Calculated properties

aqueous conversion of [Ti(SO4)(H2O)5]⁺ (octahedral, doublet, ligand bound by 1 sulfuryl O) to [Ti(SO4)(H2O)4]⁺ (octahedral, doublet, ligand bound by 2 sulfuryl O), balanced by liquid water; ligand, in any protonation state: sulfate by ωB97M-V/SMD//B3LYP-D4 with no outer waters (remark: not checked against measurements) -> standard Gibbs energy difference (products − reactants) at 25 °C 11.4 kJ mol⁻¹
theta-alumina, hafnium incorporated on the aluminum sublattice next to an aluminum vacancy, charge 0, spin 1, on the Al site with 4 O at a mean 1.77 Å and the Al site with 4 O at a mean 1.77 Å, about Cs symmetry, nucleus: O with 3 Al at 1.76 to 1.88 Å, 2.67 Å from the atom with the most spin, mean of 2 alike by r2SCAN on HSE06 geometries (remark: the ground state is unsure; in a test radical the isotropic part was over 25% off the all-electron value) -> isotropic part of the ¹⁷O hyperfine tensor -1.61 MHz, anisotropic ¹⁷O hyperfine coupling constant b (A∥ = a + 2b) -2.94 MHz
polar orthorhombic (Pca21) ZrO2 with Mg on 3.12% of the cation sites and W on 3.12% of the cation sites, stress-free, one quasi-random Zr30MgWO64 cell, uniform polarization reversal through the tetragonal structure by DFT-PBEsol (remark: not checked against measurements) -> energy barrier for polarization reversal 37.8 meV per formula unit, relative energy of the reversed state (initial state = 0, dopants not redistributed) -1.1 meV per formula unit, spontaneous polarisation along c, taken as half the switched charge 53.6 μC/cm²
CH3CH2O on Mo(110) at an initial Cp coverage of 2.3 nm⁻², in-plane cell area 1.75 nm² by rev-vdW-DF2 (remark: this method missed its lab check on clean surfaces; the clean surface's cell may differ in width) -> adsorption energy relative to that on the clean surface (positive = destabilized) 0.16 eV
OH⁻-mediated In–P bond scission in the InP model cluster In(OH)2(H2O)-PH2 in water, 3 extra explicit H2O, [etchant] = 1 M, hydrolysis pathway by ωB97M-V/SMD//B3LYP-D4 (remark: this method missed its lab check; the metal has fewer neighbors than in many solids, so may react far more easily than its film; the metal may hold too few waters; ωB97M-V's barriers on metals are below measured ones) -> largest free energy barrier at 25 °C measured from the reactants or any preceding minimum 103.9 kJ mol⁻¹, log10 of the Eyring rate constant per bond (s⁻¹) at 25 °C and 1 M etchant -5.4
aluminum nitride (AlN), germanium incorporated on the aluminum sublattice next to a nitrogen vacancy, N↑ − N↓ equivalent to 0 μB at q = 0 and 1 μB at q = -1, higher-lying local minimum at q = 0 by DFT-HSE06 (remark: one charge is never the lowest (negative U); from an extrapolated curve; such barriers missed their lab check, and real ones can be far lower) -> height of the crossing point above the initial-state minimum in the configuration coordinate diagram, electron capture at q = 0 0.00 eV
initially bare monoclinic HfO2(-111), then modified (O replaced by S: 3.1 per nm²), recoil ejection of HfS from the surface, kick along the outward normal to the group HfS as a whole with ligands that it shared with its neighbours, which has 4 Hf-O, 1 Hf-S and 1 S-Hf bonds to the surface and whose Hf lies 1.48 Å below the highest atom, 1.31 nm² cell at 0 K by r2SCAN molecular dynamics (remark: not checked against measurements; may be off, as the trajectory didn't conserve energy well; the threshold for a recoil of one of its atoms alone could be quite different) -> minimum recoil energy for the Hf to leave as HfS2 16.8 eV
Mg-doped Ge (Fd-3m, 6.8×10²⁰ cm⁻³, 1.56 at.% substitutional Mg), neutral dopants in a periodic supercell, undoped r2SCAN lattice parameters, without SOC, CBM taken at L by LAK on r2SCAN geometries (remark: the same calculation in HSE06 missed its lab check) -> calculated change in Eg on adding as many holes to the undoped host in jellium 0.007 eV, shift of the absorption edge to higher energy in the dopant-free host with the same number of holes in jellium 0.859 eV, hole optical effective mass (undoped host, same hole concentration, jellium background) 0.329 mₑ, unscreened Drude plasma frequency of the pure host with equivalent jellium-compensated hole doping 2.39 eV
diamond cubic Si [Fd-3m], N on Si's site next to S on Si's site, in its lowest form at each charge by DFT-r2SCAN -> algebraically smallest eigenvalue of Pij, the elastic dipole tensor, in the 0 charge state (positive if the crystal expands) -20.0 eV, median of the three elastic dipole tensor eigenvalues for the defect with charge 0 (positive when the crystal tends to expand) -20.0 eV, P1 in the 0 charge state (elastic dipole principal values ordered P1 ≥ P2 ≥ P3, positive for dilatation of the crystal) -0.2 eV
α-cristobalite SiO2(101) surface with 4.9 single silanol groups/nm², reaction O-H* + B(NMe2)3 → O-B(NMe2)2* + HNMe2 (first ligand exchange), in-plane supercell area of 1.63 nm² by transition-state theory on r2SCAN+rVV10 (remark: this method missed its lab check on barriers; a lower path may exist) -> log10 of the rate constant (s⁻¹) for reaction from the adsorbed state at 100 °C 4.7, log10 of the rate constant (s⁻¹) for reaction from the adsorbed state at 200 °C 6.3, log10 of the rate constant (s⁻¹) for reaction from the adsorbed state at 300 °C 7.4, log10 of the rate constant (s⁻¹) for reaction from the adsorbed state at 400 °C 8.1
indium phosphide (InP), carbon incorporated on the phosphorus sublattice next to a phosphorus antisite on the indium site, defect charge -1, point group C3v by DFT-r2SCAN -> d(P–C) at the defect (64-atom host supercell, 1 k-point) 1.730 Å, total magnetic moment (spin contribution) 0 Bohr magnetons
copper dialuminide (CuAl2) [I4/mcm], random distribution of Ru on the Cu sublattice, Cu-site fraction 36%, overall site fraction 11.9/100 by r2SCAN on PBEsol geometries -> g(EF), electronic density of states per atom at the Fermi level 0.39 states/(eV atom)
β-Si3N4(0001) with 6.0 NH2 and 6.0 NH per nm², band of the antisymmetric Ru-C stretch of C bonded to O and Ru (mixed with the skeletal bend at C bonded to three C and Ru; one mode per cell) at the reacting site after the step Ru(dmbd)(CO)3 → Ru(dmbd)(CO)2* + CO (dmbd = 2,3-dimethylbutadiene), 1.5 nm² cell by rev-vdW-DF2 (remark: such values missed their lab check in r2SCAN+rVV10; the product may have lower forms; less sure, as it couples to atoms that were held) -> harmonic vibrational frequency 468 cm^-1
clean AlAs(001)-c(4×4)β, reaction PH3(g) → PH2* + H* (dissociative adsorption) at the two atoms of one dimer (bare As and bare As), middle dimer of its block, 1.28 nm² cell by rev-vdW-DF2//r2SCAN+rVV10 (remark: r2SCAN+rVV10 missed its lab check on barriers; other bonds change too) -> activation energy of the backward reaction 0.52 eV
gaseous Ir(Me-amd)(C2H4)2, name: (N,N'-dimethylacetamidinato)bis(ethylene)iridium by G0W0@ωB97X-D3(BJ)//ωB97X-D3(BJ) (remark: not checked against measurements) -> vertical ionization energy from occupied level 7 (counted from the HOMO, degenerate levels as one) 9.9 eV, vertical ionization energy from occupied level 8 (counted from the HOMO, degenerate levels as one) 11.6 eV, vertical ionization energy from occupied level 9 (counted from the HOMO, degenerate levels as one) 11.8 eV, vertical ionization energy from occupied level 10 (counted from the HOMO, degenerate levels as one) 12.0 eV, vertical ionization energy from occupied level 11 (counted from the HOMO, degenerate levels as one) 12.6 eV, vertical ionization energy from occupied level 12 (counted from the HOMO, degenerate levels as one) 13.6 eV
h-boron nitride [P6_3/mmc], oxygen incorporated on the nitrogen sublattice next to oxygen incorporated on the nitrogen sublattice, charge state -1, C1 symmetry, experimental lattice parameters by DFT-PBEsol -> mean bond length d_O–B over 2 bonds of the defect O that forms the shortest single O–B contact 1.382 Å, average O–B bond length (2 bonds) for the defect O atom farther from its nearest B 1.417 Å
Al7 Ga1 N8 [Cm], selenium incorporated on the nitrogen sublattice, ordered alloy, site 4b, coordination 3 Al + 1 Ga, mean host bond length 1.90 Å by DFT-r2SCAN -> r_min(Se–Al), charge state q = +1 2.26 Å, Δr(Se) from the lattice site, q = +1 0.07 Å
*Ni(CH2CHCH2) → *Ni(CH2CHCH) + *H over Ni(111) by harmonic transition-state theory on optB88-vdW//rev-vdW-DF2 (remark: the same calculation in rev-vdW-DF2 missed its lab check on barriers) -> log10 kf(200 °C) in s⁻¹ 6.0, log10 kf(300 °C) in s⁻¹ 7.0, log10 kf(400 °C) in s⁻¹ 7.8, log10 kb (s⁻¹ per site, unit coverages) at 300 °C 8.0
amorphous gallium-zinc oxide (2:1 Ga:Zn), Ga atom (bonded to 4 O; 2.71 Å from the defect) at interstitial H (charge -1; as a hydroxyl; nearest metals Ga at 2.4 Å, Zn at 2.7 Å, Ga at 2.7 Å, Ga at 3.0 Å and Zn at 3.1 Å) by DFT-r2SCAN (remark: not checked against measurements; a learned potential made the glass; metals trap two of the electrons; without the cell's charged background, about 0.2 eV higher per unit of positive charge; with the core hole its sign may differ) -> initial-state Ga 1s core-level binding energy shift relative to the Ga average in the defect-free film 0.27 eV, initial-state gallium 1s core-electron binding energy minus that of the same atom without the defect 0.20 eV
CH3Cl adsorbed on Al-terminated NiAl(100) by rev-vdW-DF2 (remark: this method missed its lab check) -> chemisorption or physisorption energy (negative if bound) -0.49 eV, formation energy referenced to gas-phase CH4, HCl and H2 0.36 eV
Mg1 Se2 Zn1 [P-4m2], titanium incorporated on the zinc sublattice, ordered alloy by DD-RSH-CAM -> r_min(Ti–Se), charge state q = +2 2.39 Å, Δr(Ti) from the lattice site, q = +2 0.01 Å, r_min(Ti–Se), charge state q = 0 2.59 Å, Δr(Ti) from the lattice site, q = 0 0.00 Å
interstitial H near the interface of SiO2 on relaxed Si0.5Ge0.5(001), 8.6-Å depth in Si0.5Ge0.5 relative to interface 1, 2 Si first neighbours at q = +1 versus 1 at q = -1 by DFT-r2SCAN (remark: one site in one model; one charge is only metastable; the same calculation in HSE06 missed its lab check) -> (0/-1) charge transition level above the VBM of Si0.5Ge0.5 -0.03 eV
4H-silicon carbide, arsenic incorporated on the silicon sublattice next to vanadium incorporated on the silicon sublattice, 4H polytype, charge 0, spin 1, on the hexagonal site of Si and the quasi-cubic site of Si, about Cs symmetry, nucleus: Si with 4 C at 1.85 to 1.91 Å, 3.01 Å from the atom with the most spin by r2SCAN on HSE06 geometries (remark: the isotropic part lacks core polarization) -> ²⁹Si Fermi contact term -21.2 MHz, b(²⁹Si) (A∥ = a + 2b) -0.96 MHz
HfO2 (polar orthorhombic, Pca2_1) with Sr on 3.12% of cation sites and O-site vacancies of which 1.56% of O sites are compensating and 3.12% uncompensated, σ = 0, Hf31SrO61 SQS (one configuration), homogeneous P reversal through Pbcm, O anions traversing the metal planes by r2SCAN+rVV10 (remark: this method missed its lab check; real films switch at far lower fields) -> ideal coercive field from the steepest point of the switching energy profile, forward 17.4 MV/cm, intrinsic coercive field from max. dE/dP along the path, backward switching 16.3 MV/cm
gallium nitride (GaN), manganese incorporated on the gallium sublattice next to the fluorine interstitial, charge 0, spin 3/2, about Cs symmetry, nucleus: Mn with 1 F at 1.82 Å and 4 N at 1.92 to 2.02 Å, part of the defect and with the most spin by DFT-HSE06 -> Voronoi spin population of the atom 3.265 electrons, site-projected net spin of s character (PAW sphere) 0.025 electrons, p-projected spin magnetization within the atom's PAW sphere 0.031 electrons, Nd↑ − Nd↓ in the atom's PAW sphere 3.168 electrons
gas-phase Al(CH3)3 + NH2 abstraction product complex before separation into Al(CH2)(CH3)2 and NH3, total electron spin 1/2 by ωB97X-D3(BJ) -> carbon–hydrogen distance for the bond that the reaction cleaves 3.27 Å, MBO(C–H) for the bond broken during the reaction 0.00, d(N–H) for the bond formed by the reaction 1.02 Å, nitrogen-hydrogen bond order from Mayer analysis for the bond that the reaction forms 0.96
InGaZnO4 in a low-density amorphous state at 5.53 g/cm³, mean spectrum of 8 random O atoms, defect-free quenched configuration #5, spectral broadening 1 eV, measured ZnO peak used as the energy calibration standard by r2SCAN with a full core hole (remark: not checked against measurements; a learned potential made the glass) -> height of the only peak in the O K-edge absorption cross-section 1.04 Mb
amorphous In-Ga-Zn-O (In:Ga:Zn = 1:2:1), O atom (neighbours Ga at 1.80 Å (which has 4 O), In at 2.09 Å (5 O), In at 2.25 Å (6 O)), defect-free quenched configuration #7, spectral broadening 1 eV, measured ZnO peak used as the energy calibration standard by LAK with a full core hole on r2SCAN geometries (remark: such values missed their lab check; a learned potential made the glass) -> onset energy of the oxygen K-edge NEXAFS spectrum at the 0.25 Mb level 531.81 eV, O K-edge absorption centroid position in the 528–548 eV window 538.03 eV, energy of the 1st of 2 peaks in the oxygen K-edge X-ray absorption spectrum 533.2 eV, O K-edge XAS peak position (peak 2 of 2) 536.0 eV
reaction HfCp(NH)Cl* → HfCp(NH)* + Cl* on Hf/N-terminated HfN(100) by RPBE//rev-vdW-DF2 -> ETS − EIS, with the adsorbed reactant as initial state 0.73 eV
RuO4 on a Ge(100)-(2×1) slab whose dimer atoms each carry one Cl, coverage 0.78 per nm², reacted: 2 of its O on 1 Ge, 1 of its O on 2 Ge, inserted into a surface bond, and in the surface 2 Ge-Ge bonds opened by r2SCAN+rVV10 (remark: not checked against measurements; other products may be lower) -> reactive chemisorption energy, gas-phase reference (negative = exothermic) -1.96 eV
vapor-phase conversion of IrF6 to Ir(CH3N(CH3)NH)F5 by protonolysis with (CH3)2NNH2 (byproduct HF) by PW6B95-D3(BJ)//ωB97X-D3(BJ) (remark: the same calculation in ωB97M-V missed its lab check on transition metals' reaction enthalpies; spin-contaminated; strong spin-orbit coupling is left out) -> ΔH_rxn at 298 K -262.2 kJ mol⁻¹
F_O in amorphous In-Ga oxide (In:Ga = 2:1), O site, d(Ga–O) = 1.86, 1.94 Å and d(In–O) = 2.26 Å in the defect-free cell by DFT-HSE06 (remark: a learned potential made the glass; not checked against measurements; one site in one model) -> Fermi level, counted upwards from the conduction band minimum, at which the ion takes two electrons and parts into a neutral O vacancy and a distant ion (charge +1) 1.15 eV